DFT results

compound	symmetry	system	method	remark	E_rel (q = -1, from the q = 0 geometry) [eV]	dimensionless Huang–Rhys coupling constant S for the defect relaxing in charge state -1 from its charge 0 geometry
monoclinic hafnium oxide	P2₁/c	O vacancy (V_O), O site in a shell of 4 Hf, mean radius 2.20 Å, charge states 0 and -1 with net moments of 0 μB and 1 μB respectively	r2SCAN meta-GGA	from an extrapolated curve; such values missed their lab check	0.63	17